DFT results

| Formula | Symmetry | System | Theory | Median MFP of heat-carrying phonons [nm] | Median group speed of heat-conducting phonon modes [km s⁻¹] | Median lifetime of the phonons responsible for heat conduction [ps] |
|---|---|---|---|---|---|---|
| ordered Ge0.75Si0.25 | P-4m2 | temperature: 300 K | r2SCAN meta-GGA | 440 | 2.9 | 130 |
| Sr2GdSbO6 | P21/c | at 600 K | r2SCAN meta-GGA | 13 | 2.9 | 3.9 |
| Ba2CuO2Se | P4/mmm | at 600 K | r2SCAN meta-GGA | 6.6 | 2.2 | 3.1 |
| Ba3AgSbO6 | R-3c | at 300 K | r2SCAN meta-GGA | 16 | 2.0 | 7.4 |